Simulation summary

compound  system  method  remark  EB(W 4f7/2) (EF = 0, calibrated to one experimental line) [eV]  tungsten 4f7/2 core-electron binding energy shift (ΔCEBE) from the same level in the substrate [eV]  initial-state component of the W 4f7/2 binding energy shift with respect to the substrate line [eV]  final-state contribution to the W 4f7/2 core-level shift relative to the substrate peak [eV]
uncovered (110) face of tungsten  surface W atom (bonded to 10 W, and to C of the adsorbate; level with the adsorbate-free surface's top heavy atom) beside intact adsorbed HCOOH, adsorbate coverage of 0.88 per nm²  r²SCAN ΔSCF on r²SCAN+rVV10 geometries  its lab check passed, but had no case like this  31.09  -0.30  -0.15  -0.15